Crystal  Space group  Case  Method  Remark  Result
Cu2AsBr  P3m1, no. 156  [11-20] axis strained uniaxially by -3%  GGA-PBEsol  -  density of states within about 0.2 eV of the Fermi energy 0.325 states/eV per atom; mean Fermi speed 5.382 10⁵ m/s; ΔE vs. the undeformed cell 1.121 meV atom⁻¹; uniaxial normal stress (compression negative) -0.628 GPa
Li6PtPb2  P-62m  -  GGA-PBE  -  density of states within about 0.2 eV of the Fermi energy 0.234 states/eV per atom
GeSi6C  Cm  -  GGA-PBEsol  -  density of states within about 0.2 eV of the Fermi energy 0.074 states/eV per atom
ErNi4Ag  F-43m, no. 216  -0.5% equibiaxial strain in (001)  GGA-PBEsol  doubtful  density of states within about 0.2 eV of the Fermi energy 2.023 states/eV per atom; electron spin polarization in an energy window around EF -55.13 %; ΔE vs. the undeformed cell -41.25 meV atom⁻¹
GaBAsSb  R3m  -  r²SCAN  -  density of states within about 0.2 eV of the Fermi energy 0.333 states/eV per atom; mean Fermi speed 9.458 10⁵ m/s
A7 Sb  -  at 3 GPa  PBE+D3(BJ)  doubtful  density of states within about 0.2 eV of the Fermi energy 0.126 states/eV per atom
TiNbMo2N4  Cm  at 4.5 GPa  GGA-PBE  -  density of states within about 0.2 eV of the Fermi energy 0.460 states/eV per atom
Fe3Co2Ni  P-3m1, no. 164  -  PW91  -  density of states within about 0.2 eV of the Fermi energy 1.240 states/eV per atom; electron spin polarization in an energy window around EF -76.30 %; maximum local spin moment 2.795 μB